compound  case  method  remark  Y 3d5/2 binding energy (referenced to the vacuum level of the adsorbate-free surface, calibrated to one measured line) [eV]
bare bixbyite Y2O3(111)  surface Y atom (bonded to 5 O, and to 2 O of the adsorbate; 1.1 Å below the adsorbate-free surface's top heavy atom) beside reacted hexafluoroacetylacetone (enol) (split into C5HF6O2 (on Y) and H (on O)), coverage 0.52 per nm²  r2SCAN ΔSCF on r2SCAN+rVV10 geometries  its lab check passed, but had no case like this; its calibration, in a metal, may not carry over; other products may be lower; less sure for a transition metal in a compound  161.07
α-cristobalite SiO$_{2}$(101) slab with single (Q3) silanols at a coverage of 4.9 nm⁻²  Y atom (in C10H10O3Y; bonded to 8 C, and to 2 O of the surface) of the adsorbed product of the step O-Y(C5H5)2* + O3 → O-Y(C5H5)(C5H5O3)* (earlier: YCp3 binds at O-H and loses Cp as CpH), coverage 0.61 per nm²  HSE06 ΔSCF on r2SCAN+rVV10 geometries  its lab check passed, but had no case like this; its calibration, in a metal, may not carry over; the product may have lower forms; less sure for a transition metal in a compound  162.57